Relaxed structures from a DFT study of Ca on Ga's site next to S on N's site in GaN (P63mc)

They can include metastable forms and reference structures, such as a clean host or a free molecule. Learned potentials proposed many of the starting structures, and made any amorphous part.

A periodic cell (CaGa149N149S, charge +1, net moment 1 μB), relaxed in HSE06:
300
Lattice="15.9242 0 0 -7.9621 13.7908 0 0 0 15.534" pbc="T T T"
Ga 9.519 1.848 -0.001
Ga 12.612 1.87 0.029
Ga 4.768 10.077 -0.001
Ga 6.333 12.745 0.029
Ga 3.161 12.857 -0.001
S -0.012 1.831 1.924
N 6.392 1.847 1.95
N 9.533 1.846 1.949
N 7.964 4.601 1.949
N 3.204 7.37 1.95
N 6.374 7.354 1.949
N 9.551 7.353 1.949
N -1.593 10.112 1.949
N 1.594 10.112 1.949
N 4.773 10.091 1.949
N 0 12.872 1.949
N 3.247 1.838 1.954
N 12.671 1.839 1.966
N 4.78 4.598 1.951
N 11.146 4.598 1.952
N -1.624 4.653 1.956
N 1.623 4.65 1.954
N -3.203 7.37 1.951
N 0.001 7.363 1.95
N -4.773 10.089 1.951
N 7.963 10.112 1.952
N -6.336 12.815 1.956
N 6.336 12.812 1.966
N -3.178 12.867 1.95
N 3.177 12.867 1.955
Ga 4.832 0.915 2.591
Ga 7.959 0.916 2.594
Ga 11.082 0.91 2.606
Ga 3.192 3.682 2.594
Ga 6.374 3.683 2.587
Ga 9.549 3.684 2.589
Ga 12.733 3.693 2.607
Ga 4.784 6.436 2.587
Ga 7.962 6.436 2.588
Ga 11.141 6.44 2.589
Ga -1.615 6.489 2.593
Ga 1.616 6.485 2.591
Ga -3.182 9.195 2.593
Ga -0.001 9.201 2.585
Ga 3.18 9.192 2.594
Ga 6.373 9.185 2.589
Ga 9.555 9.186 2.589
Ga -4.742 11.905 2.593
Ga -1.587 11.947 2.585
Ga 1.58 11.944 2.589
Ga 4.737 11.9 2.606
Ga 7.973 11.939 2.606
Ga 1.824 0.786 2.674
Ga 14.097 0.783 2.692
Ga 0.001 3.945 2.675
N 4.785 0.917 4.544
N 7.961 0.916 4.543
N 3.183 3.676 4.548
N 6.371 3.677 4.539
N 9.553 3.677 4.54
N -1.596 6.443 4.546
N 1.595 6.443 4.544
N 4.778 6.437 4.539
N 7.962 6.435 4.54
N 11.146 6.436 4.54
N -3.183 9.194 4.543
N -0.001 9.196 4.538
N 3.182 9.194 4.543
N 6.369 9.192 4.54
N 9.555 9.192 4.54
N -4.772 11.945 4.546
N -1.591 11.95 4.538
N 1.589 11.949 4.54
N 1.621 0.901 4.582
N 11.136 0.916 4.552
N 14.296 0.898 4.592
N -0.001 3.71 4.583
N 12.74 3.676 4.555
N 4.77 11.944 4.551
N 7.961 11.953 4.554
Ga 0 1.838 5.157
Ga 3.208 1.845 5.205
Ga 6.375 1.841 5.18
Ga 9.543 1.842 5.184
Ga 12.712 1.846 5.215
Ga -1.608 4.615 5.208
Ga 1.61 4.613 5.205
Ga 4.783 4.6 5.175
Ga 7.96 4.599 5.177
Ga 11.138 4.602 5.178
Ga -3.191 7.36 5.182
Ga 0 7.362 5.179
Ga 3.19 7.358 5.18
Ga 6.371 7.352 5.177
Ga 9.552 7.353 5.178
Ga -4.776 10.105 5.182
Ga -1.591 10.113 5.178
Ga 1.589 10.112 5.179
Ga 4.775 10.101 5.184
Ga 7.962 10.103 5.178
Ga -6.362 12.848 5.208
Ga 6.363 12.844 5.215
Ga -3.179 12.867 5.179
Ga -0.003 12.869 5.179
Ga 3.174 12.865 5.184
N -0.002 1.837 7.118
N 3.188 1.839 7.147
N 6.37 1.84 7.129
N 9.549 1.841 7.131
N -1.596 4.6 7.149
N 1.594 4.599 7.147
N 4.781 4.599 7.124
N 7.961 4.597 7.128
N 11.141 4.599 7.127
N -3.189 7.355 7.13
N -0.001 7.357 7.127
N 3.187 7.354 7.129
N 6.37 7.353 7.128
N 9.553 7.354 7.128
N -4.779 10.109 7.13
N -1.593 10.113 7.129
N 1.591 10.112 7.129
N 4.776 10.107 7.131
N 7.961 10.106 7.127
N -6.369 12.867 7.149
N -3.183 12.869 7.127
N -0.002 12.87 7.129
N 3.179 12.868 7.131
N 12.733 1.839 7.155
N 6.366 12.865 7.155
Ga 1.589 0.921 7.772
Ga 4.785 0.914 7.766
Ga 7.958 0.917 7.766
Ga 11.132 0.913 7.766
Ga 14.335 0.921 7.774
Ga 0 3.673 7.772
Ga 3.195 3.683 7.766
Ga 6.37 3.679 7.765
Ga 9.55 3.68 7.766
Ga 12.728 3.686 7.766
Ga -1.593 6.446 7.767
Ga 1.592 6.445 7.766
Ga 4.779 6.435 7.765
Ga 7.961 6.435 7.765
Ga 11.144 6.437 7.766
Ga -3.184 9.194 7.765
Ga -0.002 9.195 7.766
Ga 3.181 9.191 7.765
Ga 6.369 9.188 7.766
Ga 9.555 9.19 7.766
Ga -4.768 11.945 7.767
Ga -1.592 11.949 7.766
Ga 1.586 11.948 7.767
Ga 4.765 11.942 7.766
Ga 7.964 11.937 7.766
N 1.587 0.921 9.734
N 4.785 0.913 9.711
N 7.959 0.917 9.715
N 11.132 0.912 9.712
N 14.333 0.92 9.742
N -0.001 3.671 9.734
N 3.194 3.683 9.707
N 6.37 3.678 9.716
N 9.552 3.678 9.717
N 12.728 3.686 9.709
N -1.593 6.445 9.712
N 1.591 6.444 9.711
N 4.778 6.435 9.716
N 7.961 6.435 9.717
N 11.145 6.436 9.717
N -3.184 9.194 9.715
N -0.002 9.194 9.717
N 3.181 9.192 9.715
N 6.369 9.191 9.717
N 9.554 9.191 9.717
N -4.769 11.946 9.712
N -1.593 11.95 9.717
N 1.587 11.949 9.717
N 4.763 11.942 9.712
N 7.964 11.937 9.708
Ga 3.202 1.846 10.329
Ga 9.543 1.841 10.348
Ga 12.712 1.85 10.313
Ga -1.606 4.609 10.33
Ga 1.608 4.608 10.329
Ga 4.774 10.102 10.348
Ga 6.366 12.841 10.313
Ga -6.366 12.853 10.33
Ga 3.176 12.866 10.349
Ga 0.005 1.841 10.388
Ga 6.371 1.84 10.35
Ga 4.782 4.599 10.355
Ga 7.96 4.598 10.353
Ga 11.138 4.602 10.355
Ga -3.188 7.358 10.351
Ga 0 7.358 10.354
Ga 3.187 7.355 10.35
Ga 6.37 7.352 10.353
Ga 9.553 7.354 10.353
Ga -4.776 10.108 10.351
Ga -1.593 10.112 10.352
Ga 1.589 10.11 10.352
Ga 7.963 10.102 10.355
Ga -3.182 12.869 10.354
Ga -0.004 12.87 10.352
N 6.377 1.843 12.3
N 9.541 1.844 12.3
N 3.222 1.855 12.269
N 12.688 1.854 12.265
N -1.626 4.622 12.271
N 1.625 4.621 12.269
N 4.783 4.6 12.307
N 7.962 4.599 12.305
N 11.141 4.599 12.309
N -3.193 7.361 12.3
N 0 7.355 12.306
N 3.193 7.358 12.3
N 6.372 7.353 12.305
N 9.552 7.353 12.305
N -4.777 10.103 12.3
N -1.593 10.113 12.304
N 1.591 10.111 12.304
N 4.775 10.099 12.3
N 7.961 10.106 12.309
N -6.364 12.829 12.271
N 6.358 12.819 12.265
N -3.185 12.871 12.306
N -0.002 12.871 12.304
N 3.18 12.868 12.305
N -0.013 1.831 12.41
Ga 14.232 0.862 12.766
Ga 1.705 0.856 12.888
Ga 4.797 0.919 12.943
Ga 7.956 0.917 12.936
Ga 11.114 0.915 12.927
Ga 3.192 3.681 12.939
Ga 6.372 3.679 12.941
Ga 9.549 3.681 12.94
Ga 12.733 3.687 12.931
Ga 0.002 3.806 12.888
Ga 4.78 6.437 12.941
Ga 7.962 6.435 12.94
Ga 11.144 6.44 12.94
Ga -1.603 6.456 12.942
Ga 1.603 6.452 12.943
Ga -3.184 9.194 12.939
Ga -0.002 9.195 12.941
Ga 3.181 9.189 12.936
Ga 6.37 9.187 12.94
Ga 9.557 9.189 12.94
Ga -4.765 11.932 12.942
Ga -1.592 11.949 12.941
Ga 1.583 11.946 12.939
Ga 4.757 11.925 12.927
Ga 7.967 11.941 12.931
N 13.934 0.689 14.751
N 1.844 0.781 14.793
N 0.006 3.963 14.793
N 4.839 0.916 14.892
N 7.966 0.913 14.888
N 11.092 0.905 14.886
Ca -0.076 1.794 14.93
N 3.187 3.678 14.898
N 6.377 3.682 14.896
N 9.557 3.681 14.896
N 12.751 3.675 14.899
N 4.785 6.439 14.896
N 7.964 6.437 14.892
N 11.144 6.439 14.895
N -1.619 6.491 14.892
N 1.621 6.49 14.892
N -3.181 9.196 14.889
N 0 9.201 14.893
N 3.182 9.199 14.888
N 6.374 9.194 14.896
N 9.556 9.189 14.895
N -4.742 11.901 14.892
N -1.586 11.947 14.893
N 1.583 11.946 14.893
N 4.738 11.911 14.886
N 7.966 11.963 14.899
Ga 3.238 1.824 15.519
Ga 6.392 1.845 15.531
Ga 1.607 4.65 15.519
Ga 4.781 4.599 15.529
Ga 7.962 4.604 15.531
Ga 11.143 4.61 15.532
Ga -1.589 4.663 15.524
Ga -3.199 7.376 15.532
Ga 0.003 7.365 15.522
Ga 3.202 7.371 15.53
Ga 6.376 7.351 15.531
Ga 9.551 7.353 15.531
Ga -4.766 10.09 15.532
Ga -1.593 10.113 15.527
Ga 1.588 10.11 15.528
Ga 7.971 10.103 15.532
Ga -6.31 12.841 15.524
Ga -3.175 12.868 15.522
Ga -0.005 12.869 15.528

A periodic cell (CaGa149N149S), relaxed in HSE06:
300
Lattice="15.9242 0 0 -7.9621 13.7908 0 0 0 15.534" pbc="T T T"
S -0.001 1.839 1.954
N 3.251 1.837 1.955
N 6.393 1.848 1.953
N 9.53 1.848 1.953
N 12.672 1.837 1.954
N 4.779 4.598 1.953
N 7.961 4.602 1.951
N 11.144 4.598 1.953
N -1.626 4.655 1.954
N 1.624 4.655 1.954
N -3.205 7.371 1.953
N -0.001 7.364 1.951
N 3.204 7.371 1.953
N 6.373 7.352 1.951
N 9.549 7.352 1.951
N -4.774 10.088 1.953
N -1.594 10.112 1.951
N 1.593 10.112 1.95
N 4.772 10.087 1.953
N 7.961 10.11 1.953
N -6.336 12.814 1.955
N 6.334 12.814 1.954
N -3.178 12.867 1.951
N -0.001 12.873 1.95
N 3.176 12.867 1.951
Ga 4.833 0.915 2.591
Ga 7.961 0.917 2.593
Ga 11.09 0.915 2.591
Ga 3.19 3.681 2.592
Ga 6.373 3.683 2.587
Ga 9.549 3.683 2.587
Ga 12.733 3.681 2.592
Ga 4.783 6.437 2.587
Ga 7.961 6.435 2.588
Ga 11.139 6.437 2.587
Ga -1.617 6.487 2.591
Ga 1.616 6.487 2.591
Ga -3.183 9.195 2.593
Ga -0.001 9.202 2.584
Ga 3.182 9.195 2.593
Ga 6.371 9.187 2.587
Ga 9.551 9.187 2.587
Ga -4.746 11.905 2.591
Ga -1.586 11.948 2.584
Ga 1.585 11.948 2.584
Ga 4.744 11.905 2.591
Ga 7.961 11.945 2.592
Ga 1.828 0.783 2.675
Ga 14.095 0.783 2.675
Ga -0.001 3.95 2.675
N 4.787 0.917 4.546
N 7.961 0.916 4.545
N 11.136 0.917 4.546
N 3.183 3.677 4.549
N 6.371 3.678 4.54
N 9.552 3.678 4.54
N 12.74 3.677 4.549
N -1.596 6.445 4.546
N 1.595 6.445 4.546
N 4.778 6.437 4.54
N 7.961 6.435 4.542
N 11.145 6.437 4.541
N -3.183 9.195 4.545
N -0.001 9.197 4.539
N 3.182 9.195 4.545
N 6.368 9.192 4.541
N 9.554 9.192 4.54
N -4.771 11.944 4.546
N 4.77 11.944 4.546
N -1.59 11.95 4.539
N 1.589 11.95 4.539
N 7.961 11.953 4.549
N 1.626 0.899 4.586
N 14.297 0.9 4.586
N -0.001 3.716 4.586
Ga -0.001 1.838 5.149
Ga 3.208 1.845 5.206
Ga 6.376 1.841 5.181
Ga 9.547 1.841 5.181
Ga 12.715 1.845 5.206
Ga -1.611 4.614 5.206
Ga 1.609 4.614 5.206
Ga 4.782 4.6 5.175
Ga 7.961 4.599 5.178
Ga 11.14 4.6 5.175
Ga -3.191 7.36 5.181
Ga -0.001 7.363 5.178
Ga 3.19 7.36 5.181
Ga 6.37 7.354 5.178
Ga 9.552 7.354 5.178
Ga -4.777 10.106 5.181
Ga -1.591 10.114 5.179
Ga 1.59 10.114 5.179
Ga 4.775 10.106 5.181
Ga 7.961 10.106 5.175
Ga -6.364 12.847 5.206
Ga 6.362 12.847 5.206
Ga -3.179 12.867 5.178
Ga -0.001 12.869 5.179
Ga 3.177 12.867 5.178
N -0.001 1.839 7.112
N 3.189 1.839 7.148
N 6.372 1.841 7.13
N 9.551 1.841 7.13
N 12.734 1.839 7.148
N -1.596 4.601 7.148
N 1.595 4.601 7.148
N 4.781 4.6 7.125
N 7.961 4.598 7.129
N 11.141 4.6 7.125
N -3.189 7.356 7.13
N -0.001 7.359 7.127
N 3.187 7.356 7.13
N 6.37 7.354 7.129
N 9.553 7.354 7.129
N -4.778 10.11 7.13
N -1.593 10.113 7.13
N 1.591 10.113 7.13
N 4.777 10.11 7.13
N 7.961 10.107 7.125
N -6.369 12.867 7.148
N -3.182 12.869 7.127
N -0.001 12.871 7.13
N 3.181 12.869 7.127
N 6.367 12.866 7.148
Ga 1.586 0.922 7.772
Ga 4.785 0.914 7.767
Ga 7.961 0.918 7.767
Ga 11.137 0.914 7.767
Ga 14.336 0.922 7.772
Ga -0.001 3.671 7.772
Ga 3.194 3.683 7.767
Ga 6.371 3.679 7.767
Ga 9.552 3.679 7.767
Ga 12.728 3.683 7.767
Ga -1.593 6.446 7.767
Ga 1.592 6.446 7.767
Ga 4.779 6.436 7.767
Ga 7.961 6.436 7.767
Ga 11.144 6.436 7.767
Ga -3.185 9.194 7.767
Ga -0.001 9.196 7.768
Ga 3.183 9.194 7.767
Ga 6.369 9.191 7.767
Ga 9.553 9.191 7.767
Ga -4.769 11.946 7.767
Ga 4.768 11.946 7.767
Ga 7.961 11.94 7.767
Ga -1.591 11.951 7.768
Ga 1.59 11.951 7.768
N 1.586 0.922 9.732
N 4.786 0.914 9.711
N 7.961 0.918 9.715
N 11.136 0.914 9.711
N 14.337 0.922 9.732
N -0.001 3.671 9.732
N 3.195 3.684 9.707
N 6.37 3.678 9.717
N 9.552 3.678 9.717
N 12.728 3.684 9.706
N -1.593 6.447 9.711
N 1.592 6.447 9.711
N 4.778 6.436 9.717
N 7.961 6.436 9.718
N 11.145 6.436 9.717
N -3.184 9.194 9.715
N -0.001 9.195 9.718
N 3.183 9.194 9.715
N 6.369 9.192 9.717
N 9.554 9.192 9.717
N -4.768 11.946 9.711
N 4.767 11.946 9.711
N 7.961 11.939 9.706
N -1.592 11.951 9.718
N 1.59 11.951 9.718
Ga 3.2 1.845 10.33
Ga 12.723 1.845 10.33
Ga -1.607 4.607 10.33
Ga 1.605 4.607 10.33
Ga -6.368 12.854 10.33
Ga 6.367 12.854 10.33
Ga -0.001 1.839 10.407
Ga 6.373 1.84 10.353
Ga 9.55 1.84 10.353
Ga 4.782 4.6 10.358
Ga 7.961 4.597 10.355
Ga 11.141 4.6 10.357
Ga -3.188 7.358 10.353
Ga -0.001 7.358 10.356
Ga 3.187 7.358 10.353
Ga 6.369 7.355 10.355
Ga 9.553 7.355 10.355
Ga -4.777 10.109 10.353
Ga -1.593 10.113 10.355
Ga 1.591 10.113 10.355
Ga 4.775 10.109 10.353
Ga 7.961 10.107 10.358
Ga -3.183 12.87 10.356
Ga -0.001 12.871 10.355
Ga 3.181 12.87 10.356
N 6.379 1.843 12.3
N 9.544 1.843 12.3
N 3.227 1.855 12.266
N 12.696 1.855 12.266
N -1.629 4.626 12.266
N 1.627 4.626 12.266
N 4.783 4.601 12.309
N 7.961 4.599 12.306
N 11.14 4.601 12.309
N -3.194 7.361 12.3
N -0.001 7.357 12.307
N 3.193 7.361 12.3
N 6.371 7.354 12.306
N 9.552 7.354 12.306
N -4.777 10.102 12.3
N -1.593 10.113 12.305
N 1.592 10.113 12.305
N 4.775 10.102 12.3
N 7.961 10.105 12.309
N -6.363 12.826 12.266
N 6.362 12.826 12.266
N -3.184 12.87 12.307
N -0.001 12.871 12.305
N 3.183 12.87 12.307
N -0.001 1.839 12.404
Ga 1.698 0.858 12.884
Ga 4.796 0.92 12.945
Ga 7.961 0.919 12.941
Ga 11.126 0.92 12.945
Ga 14.225 0.858 12.884
Ga 3.188 3.68 12.938
Ga 6.372 3.678 12.943
Ga 9.551 3.678 12.943
Ga 12.735 3.68 12.938
Ga -0.001 3.8 12.884
Ga 4.779 6.438 12.943
Ga 7.961 6.435 12.941
Ga 11.144 6.438 12.943
Ga -1.604 6.452 12.945
Ga 1.602 6.453 12.945
Ga -3.186 9.194 12.941
Ga -0.001 9.196 12.944
Ga 3.184 9.194 12.941
Ga 6.368 9.19 12.943
Ga 9.554 9.19 12.943
Ga -4.769 11.934 12.946
Ga 4.767 11.934 12.945
Ga 7.961 11.947 12.938
Ga -1.591 11.951 12.944
Ga 1.59 11.951 12.944
N 1.885 0.749 14.779
N 14.037 0.749 14.778
N -0.001 4.016 14.779
N 4.849 0.915 14.894
N 7.961 0.915 14.89
N 11.074 0.915 14.894
N 3.18 3.675 14.899
N 6.373 3.683 14.897
N 9.549 3.683 14.897
N 12.742 3.675 14.899
N 4.783 6.437 14.897
N 7.961 6.436 14.893
N 11.14 6.437 14.897
N -1.626 6.5 14.894
N 1.624 6.5 14.894
N -3.182 9.196 14.89
N -0.001 9.203 14.895
N 3.181 9.196 14.89
N 6.371 9.187 14.897
N 9.551 9.187 14.897
N -4.738 11.891 14.894
N -1.585 11.947 14.895
N 1.583 11.947 14.895
N 4.737 11.891 14.894
N 7.961 11.956 14.899
Ca -0.001 1.838 14.961
Ga 3.245 1.814 15.516
Ga 6.396 1.844 15.532
Ga 9.526 1.844 15.532
Ga 12.677 1.814 15.516
Ga 4.776 4.597 15.529
Ga 7.961 4.603 15.531
Ga 11.147 4.597 15.529
Ga -1.602 4.662 15.516
Ga 1.601 4.662 15.516
Ga -3.204 7.376 15.532
Ga -0.001 7.364 15.52
Ga 3.203 7.376 15.532
Ga 6.374 7.352 15.531
Ga 9.548 7.352 15.531
Ga -4.769 10.086 15.532
Ga -1.593 10.113 15.527
Ga 1.592 10.113 15.527
Ga 4.768 10.086 15.532
Ga 7.961 10.113 15.529
Ga -6.319 12.83 15.516
Ga 6.317 12.83 15.516
Ga -3.178 12.867 15.52
Ga -0.001 12.871 15.527
Ga 3.176 12.867 15.52

A periodic cell (CaGa149N149S, charge +1, net moment 1 μB), relaxed in DD-r2SCAN (18.4% exact exchange):
300
Lattice="15.8551 0 0 -7.9275 13.7309 0 0 0 15.4707" pbc="T T T"
Ga 6.365 1.838 -0.001
Ga 9.478 1.841 0.001
Ga 12.553 1.865 0.033
Ga 7.928 4.585 -0.001
Ga 11.095 4.591 0
Ga -3.184 7.345 0
Ga 3.189 7.34 -0.001
Ga 6.349 7.321 -0.001
Ga 9.51 7.322 -0.001
Ga -4.744 10.047 0
Ga 4.747 10.034 0.001
Ga 7.938 10.06 0
Ga 6.306 12.685 0.033
Ga 3.148 12.802 0.002
S -0.012 1.825 1.919
N 3.234 1.831 1.948
N 6.365 1.841 1.944
N 9.493 1.839 1.943
N 1.617 4.632 1.948
N 4.76 4.58 1.945
N 7.93 4.583 1.943
N 11.099 4.579 1.946
N -3.189 7.339 1.945
N 0.001 7.332 1.944
N 3.191 7.339 1.944
N 6.348 7.323 1.943
N 9.51 7.322 1.943
N -4.752 10.046 1.945
N 4.753 10.048 1.943
N -1.586 10.07 1.943
N 1.587 10.069 1.943
N 7.929 10.069 1.946
N -3.163 12.813 1.944
N 0.001 12.818 1.943
N 3.164 12.812 1.949
N 12.616 1.832 1.96
N -1.616 4.635 1.95
N -6.308 12.761 1.95
N 6.309 12.757 1.96
Ga 4.812 0.912 2.582
Ga 7.925 0.913 2.585
Ga 11.034 0.907 2.598
Ga 3.179 3.667 2.585
Ga 6.347 3.668 2.579
Ga 9.508 3.669 2.58
Ga 12.679 3.678 2.599
Ga 4.764 6.41 2.579
Ga 7.928 6.409 2.58
Ga 11.093 6.413 2.58
Ga -1.608 6.463 2.585
Ga 1.61 6.458 2.582
Ga 6.346 9.147 2.58
Ga 9.514 9.147 2.58
Ga -3.168 9.156 2.585
Ga -0.001 9.162 2.577
Ga 3.167 9.153 2.585
Ga 4.717 11.849 2.598
Ga -4.721 11.854 2.585
Ga -1.579 11.896 2.577
Ga 1.573 11.894 2.58
Ga 7.939 11.888 2.599
Ga 1.817 0.784 2.666
Ga 14.036 0.781 2.684
Ga 0.001 3.929 2.666
N 4.765 0.914 4.527
N 7.927 0.913 4.526
N 11.089 0.914 4.535
N 3.17 3.661 4.531
N 6.344 3.662 4.522
N 9.512 3.662 4.523
N 12.685 3.661 4.538
N -1.588 6.416 4.529
N 1.588 6.416 4.527
N 4.758 6.41 4.522
N 7.928 6.409 4.523
N 11.098 6.409 4.523
N -3.169 9.156 4.527
N 0 9.157 4.521
N 3.169 9.156 4.526
N 6.341 9.154 4.523
N 9.514 9.153 4.523
N -4.751 11.894 4.529
N -1.583 11.899 4.521
N 1.582 11.899 4.523
N 4.75 11.893 4.535
N 7.927 11.902 4.538
N 1.614 0.899 4.566
N 14.235 0.896 4.577
N -0.001 3.695 4.566
Ga 0.001 1.832 5.14
Ga 3.194 1.839 5.186
Ga 6.348 1.834 5.162
Ga 9.502 1.835 5.165
Ga 12.658 1.839 5.196
Ga -1.6 4.596 5.19
Ga 1.604 4.594 5.186
Ga 4.763 4.581 5.156
Ga 7.927 4.58 5.158
Ga 11.09 4.583 5.16
Ga -3.176 7.329 5.163
Ga 0.001 7.331 5.16
Ga 3.177 7.327 5.162
Ga 6.344 7.322 5.158
Ga 9.511 7.323 5.159
Ga -4.754 10.063 5.163
Ga -1.584 10.071 5.159
Ga 1.583 10.069 5.16
Ga 4.755 10.058 5.165
Ga 7.928 10.06 5.16
Ga -6.334 12.794 5.19
Ga -3.164 12.813 5.16
Ga -0.002 12.814 5.16
Ga 3.161 12.81 5.166
Ga 6.336 12.789 5.196
N -0.002 1.83 7.092
N 3.174 1.832 7.12
N 6.343 1.833 7.102
N 9.508 1.834 7.104
N 12.678 1.832 7.128
N -1.588 4.581 7.122
N 1.587 4.58 7.12
N 4.761 4.58 7.097
N 7.927 4.579 7.101
N 11.093 4.581 7.099
N -3.174 7.324 7.103
N 0 7.327 7.1
N 3.173 7.324 7.102
N 6.343 7.323 7.101
N 9.512 7.323 7.101
N -4.757 10.067 7.103
N -1.585 10.07 7.102
N 1.585 10.069 7.102
N 4.756 10.064 7.104
N 7.927 10.063 7.099
N -6.34 12.812 7.122
N -3.168 12.814 7.1
N -0.001 12.816 7.102
N 3.166 12.813 7.104
N 6.339 12.81 7.128
Ga 1.583 0.918 7.743
Ga 4.765 0.911 7.736
Ga 7.924 0.914 7.736
Ga 11.084 0.91 7.737
Ga 14.273 0.918 7.745
Ga 0.001 3.658 7.743
Ga 3.181 3.668 7.736
Ga 6.343 3.664 7.736
Ga 9.509 3.665 7.737
Ga 12.673 3.672 7.737
Ga -1.586 6.42 7.737
Ga 1.585 6.418 7.736
Ga 4.759 6.409 7.736
Ga 7.927 6.408 7.736
Ga 11.096 6.411 7.737
Ga 6.342 9.15 7.737
Ga -3.17 9.155 7.736
Ga -0.001 9.156 7.737
Ga 3.168 9.152 7.736
Ga 9.514 9.151 7.737
Ga -4.747 11.895 7.737
Ga -1.585 11.899 7.737
Ga 1.579 11.897 7.738
Ga 4.744 11.891 7.737
Ga 7.93 11.886 7.737
N 1.58 0.919 9.697
N 4.764 0.91 9.673
N 7.925 0.914 9.677
N 11.083 0.909 9.674
N 14.272 0.917 9.706
N 0 3.656 9.697
N 3.181 3.668 9.669
N 6.343 3.663 9.678
N 9.511 3.663 9.68
N 12.673 3.671 9.671
N -1.586 6.418 9.674
N 1.585 6.418 9.673
N 4.758 6.409 9.678
N 7.927 6.408 9.679
N 11.097 6.41 9.679
N -3.17 9.155 9.677
N -0.001 9.155 9.679
N 3.168 9.153 9.677
N 6.342 9.152 9.68
N 9.513 9.152 9.679
N -4.748 11.895 9.674
N -1.586 11.899 9.679
N 1.581 11.898 9.68
N 4.743 11.891 9.674
N 7.93 11.886 9.671
Ga 0.006 1.835 10.347
Ga 3.189 1.839 10.289
Ga 6.343 1.833 10.311
Ga 9.502 1.834 10.309
Ga 12.656 1.843 10.273
Ga -1.599 4.59 10.29
Ga 1.601 4.589 10.289
Ga 4.762 4.581 10.315
Ga 7.926 4.579 10.313
Ga 11.09 4.584 10.315
Ga -3.174 7.327 10.311
Ga 0 7.327 10.314
Ga 3.173 7.324 10.311
Ga 6.342 7.321 10.313
Ga 9.512 7.323 10.313
Ga -4.755 10.065 10.311
Ga -1.586 10.07 10.313
Ga 1.583 10.067 10.312
Ga 4.753 10.059 10.309
Ga 7.929 10.059 10.315
Ga -6.338 12.798 10.29
Ga -3.168 12.815 10.314
Ga -0.003 12.815 10.312
Ga 3.162 12.811 10.31
Ga 6.338 12.786 10.273
N 3.209 1.848 12.22
N 12.633 1.847 12.217
N -1.619 4.603 12.223
N 1.619 4.602 12.22
N -6.336 12.774 12.223
N 6.331 12.764 12.217
N 6.35 1.837 12.251
N 9.5 1.837 12.252
N 4.763 4.581 12.259
N 7.928 4.58 12.257
N 11.093 4.581 12.261
N -3.179 7.33 12.252
N 0.001 7.324 12.258
N 3.179 7.327 12.251
N 6.345 7.323 12.257
N 9.511 7.323 12.256
N -4.755 10.06 12.252
N -1.586 10.07 12.256
N 1.585 10.069 12.256
N 4.755 10.055 12.252
N 7.927 10.063 12.261
N -3.171 12.816 12.258
N -0.001 12.816 12.256
N 3.167 12.813 12.257
N -0.012 1.824 12.36
Ga 14.172 0.859 12.71
Ga 1.699 0.854 12.837
Ga 0.003 3.791 12.837
Ga 4.777 0.917 12.893
Ga 7.922 0.915 12.886
Ga 11.065 0.913 12.878
Ga 3.179 3.666 12.888
Ga 6.345 3.664 12.891
Ga 9.508 3.666 12.89
Ga 12.678 3.672 12.881
Ga -1.596 6.429 12.892
Ga 1.597 6.425 12.893
Ga 4.76 6.41 12.891
Ga 7.928 6.409 12.889
Ga 11.096 6.414 12.889
Ga 6.342 9.148 12.89
Ga 9.517 9.15 12.889
Ga -3.17 9.155 12.888
Ga -0.002 9.156 12.891
Ga 3.167 9.15 12.886
Ga -4.744 11.881 12.892
Ga -1.585 11.898 12.891
Ga 1.577 11.895 12.889
Ga 4.737 11.873 12.878
Ga 7.933 11.89 12.881
N 13.869 0.684 14.691
N 1.839 0.777 14.734
N 0.007 3.95 14.734
N 4.819 0.914 14.834
N 7.931 0.911 14.829
N 11.044 0.903 14.828
N 3.174 3.664 14.839
N 6.35 3.667 14.837
N 9.516 3.666 14.838
N 12.697 3.661 14.84
N 4.765 6.412 14.837
N 7.93 6.41 14.833
N 11.096 6.412 14.836
N -1.612 6.464 14.833
N 1.615 6.463 14.834
N -3.167 9.157 14.83
N 0 9.163 14.834
N 3.168 9.16 14.829
N 6.347 9.155 14.838
N 9.515 9.151 14.836
N -4.721 11.85 14.833
N -1.578 11.896 14.834
N 1.577 11.895 14.834
N 4.718 11.86 14.828
N 7.933 11.912 14.84
Ca -0.079 1.786 14.867
Ga 3.225 1.818 15.459
Ga -1.582 4.645 15.464
Ga 1.601 4.631 15.459
Ga 4.761 4.58 15.468
Ga 0.003 7.333 15.461
Ga -1.585 10.07 15.466
Ga 1.582 10.067 15.467
Ga -6.282 12.786 15.464
Ga -3.161 12.814 15.461
Ga -0.004 12.814 15.467
